Simulation summary

At the r2SCAN+rVV10 level, the etch step (*O)3SiCl + HF(g) + H2O(g) → (*O)2SiClF + *OH + H2O(g) (HF breaking the Si-O back bond, with H2O as the proton's relay) on α-cristobalite SiO$_2$(101) surface with a coverage of 4.9 Cl/nm² (periodic slab with a lateral area of 1.63 nm²) (remark: this method missed its lab check on barriers) shows a reaction barrier measured from the adsorbed initial state of 0.98 eV and a TS energy relative to isolated reactants of 0.10 eV.